carbon-doped oxide (SiCOH) with two CH3 for every three Si (amorphous Si27C18O45H54 model), one Xe atom, bottleneck geometry for a single cell: centre to nearest atom of the empty glass 1.8 Å, shortest guest–glass separation Xe···H 2.89 Å by PBE0-D3(BJ) on r2SCAN+rVV10 geometries (remark: not checked against measurements; the glass is a bond-switching model; the top is approximate, as no saddle converged) => Ea for permeation (highest transition state on the easiest route through the glass vs. the free gas) 0.39 eV, migration barrier from the lowest-energy site to the highest saddle point on the most favorable path through the glass 0.69 eV
borophosphosilicate glass with three B and two P to 14 Si (modelled as Si28B6P4O75), one triplet O2 molecule, at one cell's bottleneck, in a ring of 7 Si, 1 B, 3 P and 11 O atoms, centred 2.42 Å from the nearest atom of the undisturbed glass, closest contact O to O 2.57 Å by rev-vdW-DF2 on r2SCAN+rVV10 geometries (remark: not checked against measurements; the glass is a bond-switching model; the search can miss sites where the gas takes an electron or reacts) => Ea for permeation (highest transition state on the easiest route through the glass vs. the free gas) 0.42 eV, migration barrier from the lowest-energy site to the highest saddle point on the most favorable path through the glass 0.65 eV
Si36O75H6 model of amorphous SiO2 with a 1:6 OH-to-Si ratio, one N2 molecule, bottleneck geometry for a single cell: centre to nearest atom of the empty glass 2.33 Å, shortest guest–glass separation N···O 2.66 Å by r2SCAN+rVV10 (remark: not checked against measurements; the glass is a bond-switching model) => Ea for permeation (highest transition state on the easiest route through the glass vs. the free gas) 0.30 eV, migration barrier from the lowest-energy site to the highest saddle point on the most favorable path through the glass 0.63 eV, zero-point vibrational energy correction to the permeation barrier height 0.04 eV
Si42C10O64 model of amorphous silicon oxycarbide containing 9 at.% carbon and no hydrogen, one H2O molecule, at the bottleneck of one simulation cell, within a ring of 9 Si and 9 O, centered 2.36 Å from the nearest atom of the unperturbed glass, shortest contact H···O 1.71 Å by rev-vdW-DF2 on r2SCAN+rVV10 geometries (remark: not checked against measurements; the glass is a bond-switching model; for the intact gas, which may also react with the glass) => Ea for permeation (highest transition state on the easiest route through the glass vs. the free gas) 0.15 eV, migration barrier from the lowest-energy site to the highest saddle point on the most favorable path through the glass 0.91 eV
hydrogenated amorphous silicon carbonitride (SiCN:H) with 21% H (modelled as Si46N32C26H28), one H2O molecule, at one cell's bottleneck, in a ring of 9 Si, 4 C and 5 N atoms, centred 1.42 Å from the nearest atom of the undisturbed glass, closest contact H to H 1.71 Å by r2SCAN+rVV10 (remark: not checked against measurements; the glass is a bond-switching model; for the intact gas, which may also react with the glass) => Ea for permeation (highest transition state on the easiest route through the glass vs. the free gas) 1.28 eV, migration barrier from the lowest-energy site to the highest saddle point on the most favorable path through the glass 2.00 eV, zero-point vibrational energy correction to the permeation barrier height 0.11 eV
fluorosilicate glass (SiOF) with 7% F (modelled as Si36F8O68), one NO molecule, at one cell's bottleneck, centred 2.49 Å from the nearest atom of the undisturbed glass, closest contact N to F 2.58 Å by r2SCAN+rVV10 (remark: not checked against measurements; the glass is a bond-switching model; the search can miss sites where the gas takes an electron or reacts) => Ea for permeation (highest transition state on the easiest route through the glass vs. the free gas) -0.01 eV, migration barrier from the lowest-energy site to the highest saddle point on the most favorable path through the glass 0.33 eV, zero-point vibrational energy correction to the permeation barrier height 0.04 eV
amorphous SiBCN network in which 8% of the atoms are hydrogen (simulation cell Si28B24N54C8H10), one NH3 molecule, at one cell's bottleneck, in a ring of 6 Si, 3 B, 2 C and 7 N atoms, centred 1.44 Å from the nearest atom of the undisturbed glass, closest contact N to H 1.99 Å by r2SCAN on r2SCAN+rVV10 geometries (remark: not checked against measurements; the glass is a bond-switching model; for the intact gas, which may also react with the glass) => Ea for permeation (highest transition state on the easiest route through the glass vs. the free gas) 0.87 eV
amorphous SiO2, one HCl molecule by r2SCAN on r2SCAN+rVV10 geometries (remark: not checked against measurements; a learned potential made the glass) => energy barrier for permeation from the gas phase to the highest saddle point on the most favourable path through the glass, median across 5 simulation cells 1.48 eV, median migration energy Em of 5 model cells (deepest site to the peak of the lowest-barrier path across the glass) 1.70 eV
hydrogenated amorphous SiC with 42 atomic percent hydrogen (simulated as Si40C44H60), one CH4 molecule, diffusion bottleneck in a single cell, its center 1.1 Å from the closest atom of the guest-free glass, closest contact d(H···H) = 1.73 Å by rev-vdW-DF2 on r2SCAN+rVV10 geometries (remark: not checked against measurements; the glass is a bond-switching model) => Ea for permeation (highest transition state on the easiest route through the glass vs. the free gas) 2.80 eV, migration barrier from the lowest-energy site to the highest saddle point on the most favorable path through the glass 2.28 eV
organosilicate glass (SiCOH) with one methyl group to three Si (modelled as Si30C10O55H30), one HCl molecule, at one cell's bottleneck, centred 1.13 Å from the nearest atom of the undisturbed glass, closest contact H to O 1.73 Å by r2SCAN+rVV10 (remark: not checked against measurements; the glass is a bond-switching model; the top is approximate, as no saddle converged) => Ea for permeation (highest transition state on the easiest route through the glass vs. the free gas) 0.40 eV, migration barrier from the lowest-energy site to the highest saddle point on the most favorable path through the glass 0.83 eV, zero-point vibrational energy correction to the permeation barrier height 0.06 eV
hydrogenated amorphous Si network (H12Si108) in which 10% of the atoms are H, one CH4 molecule, in the bottleneck ring (11 Si) of one supercell, centered 2.05 Å from the nearest atom of the undistorted network, nearest contact 1.78 Å (H–Si) by r2SCAN on r2SCAN+rVV10 geometries (remark: not checked against measurements; a learned potential made the glass; bonds of the glass change; a lower path may be missing) => Ea for permeation (highest transition state on the easiest route through the glass vs. the free gas) 5.33 eV, migration barrier from the lowest-energy site to the highest saddle point on the most favorable path through the glass 5.20 eV
amorphous SiOCN network in which 11% of the atoms are hydrogen (simulation cell Si40O40N18C10H14), one NO molecule, bottleneck geometry for a single cell: centre to nearest atom of the empty glass 1.88 Å, shortest guest–glass separation N···H 2.02 Å by r2SCAN+rVV10 (remark: not checked against measurements; the glass is a bond-switching model; the search can miss sites where the gas takes an electron or reacts; the gas only turns or shifts at the saddle) => Ea for permeation (highest transition state on the easiest route through the glass vs. the free gas) -0.02 eV, migration barrier from the lowest-energy site to the highest saddle point on the most favorable path through the glass 0.35 eV, zero-point vibrational energy correction to the permeation barrier height 0.04 eV
bridged organosilica glass (SiCOH) with 25% CH2 and 75% O bridges (simulated as Si32C16O48H32), one Xe atom, at the migration bottleneck of one glass model, inside a ring with 8 Si, 2 C and 6 O members, centred 1.61 Å from the nearest atom before gas insertion, tightest contact 2.93 Å from guest Xe to host O by r2SCAN on r2SCAN+rVV10 geometries (remark: not checked against measurements; the glass is a bond-switching model) => Ea for permeation (highest transition state on the easiest route through the glass vs. the free gas) 1.81 eV, migration barrier from the lowest-energy site to the highest saddle point on the most favorable path through the glass 1.66 eV
vitreous Si3N4, one He atom, at the bottleneck of one simulation cell, within a ring of 5 Si and 5 N, centered 1.91 Å from the nearest atom of the unperturbed glass, shortest contact He···N 2.10 Å by rev-vdW-DF2 on r2SCAN+rVV10 geometries (remark: not checked against measurements; a learned potential made the glass) => Ea for permeation (highest transition state on the easiest route through the glass vs. the free gas) 1.52 eV, migration barrier from the lowest-energy site to the highest saddle point on the most favorable path through the glass 1.43 eV
hydrogenated amorphous carbon (a-C:H) with 36% H (modelled as C96H54), one CH4 molecule, at one cell's bottleneck, in a ring of 17 C atoms, centred 1.57 Å from the nearest atom of the undisturbed glass, closest contact H to H 1.51 Å by PBE0-D3(BJ) on r2SCAN+rVV10 geometries (remark: not checked against measurements; the glass is a bond-switching model; a lower path may be missing) => Ea for permeation (highest transition state on the easiest route through the glass vs. the free gas) 2.77 eV, migration barrier from the lowest-energy site to the highest saddle point on the most favorable path through the glass 2.76 eV
a-BN (sp²), one Kr atom, at the bottleneck of one simulation cell, within a ring of 9 B and 9 N, centered 2.07 Å from the nearest atom of the unperturbed glass, shortest contact Kr···N 2.60 Å by rev-vdW-DF2 on r2SCAN+rVV10 geometries (remark: not checked against measurements; the glass is a bond-switching model; bonds of the glass change) => Ea for permeation (highest transition state on the easiest route through the glass vs. the free gas) 2.03 eV, migration barrier from the lowest-energy site to the highest saddle point on the most favorable path through the glass 1.95 eV
a-SiCN:H (39 at.% H, Si36N22C28H54), one CO molecule, at one cell's bottleneck, in a ring of 12 Si, 5 C and 7 N atoms, centred 1.38 Å from the nearest atom of the undisturbed glass, closest contact C to H 2.02 Å by r2SCAN on r2SCAN+rVV10 geometries (remark: not checked against measurements; the glass is a bond-switching model; for the intact gas, which may also react with the glass) => Ea for permeation (highest transition state on the easiest route through the glass vs. the free gas) 1.56 eV, migration barrier from the lowest-energy site to the highest saddle point on the most favorable path through the glass 1.71 eV
vitreous Si4O5N2, one CH4 molecule, at the migration bottleneck of one glass model, inside a ring with 8 Si, 3 N and 5 O members, centred 1.9 Å from the nearest atom before gas insertion, tightest contact 2.10 Å from guest H to host O by PBE0-D3(BJ) on r2SCAN+rVV10 geometries (remark: not checked against measurements; a learned potential made the glass) => Ea for permeation (highest transition state on the easiest route through the glass vs. the free gas) 1.55 eV, migration barrier from the lowest-energy site to the highest saddle point on the most favorable path through the glass 1.65 eV
vitreous Al2SiO5, one Ar atom, at the migration bottleneck of one glass model, inside a ring with 3 Al, 3 Si and 6 O members, centred 1.62 Å from the nearest atom before gas insertion, tightest contact 2.43 Å from guest Ar to host O by PBE0-D3(BJ) on r2SCAN+rVV10 geometries (remark: not checked against measurements; a learned potential made the glass; bonds of the glass change) => Ea for permeation (highest transition state on the easiest route through the glass vs. the free gas) 2.89 eV, migration barrier from the lowest-energy site to the highest saddle point on the most favorable path through the glass 3.06 eV
amorphous phosphosilicate with a 1:8 phosphorus-to-silicon atom ratio (represented by Si32P4O74), one NO molecule, at the migration bottleneck of one glass model, inside a ring with 9 Si, 1 P and 10 O members, centred 1.48 Å from the nearest atom before gas insertion, tightest contact 2.53 Å from guest N to host O by r2SCAN on r2SCAN+rVV10 geometries (remark: not checked against measurements; the glass is a bond-switching model; the search can miss sites where the gas takes an electron or reacts) => Ea for permeation (highest transition state on the easiest route through the glass vs. the free gas) 0.94 eV, migration barrier from the lowest-energy site to the highest saddle point on the most favorable path through the glass 1.10 eV
hydrogenated amorphous silicon nitride (SiN:H) with 20% H (modelled as Si44N62H26), one CH4 molecule, at one cell's bottleneck, in a ring of 9 Si and 9 N atoms, centred 1.23 Å from the nearest atom of the undisturbed glass, closest contact H to H 1.59 Å by r2SCAN+rVV10 (remark: not checked against measurements; the glass is a bond-switching model) => Ea for permeation (highest transition state on the easiest route through the glass vs. the free gas) 3.26 eV, migration barrier from the lowest-energy site to the highest saddle point on the most favorable path through the glass 2.97 eV, zero-point vibrational energy correction to the permeation barrier height 0.18 eV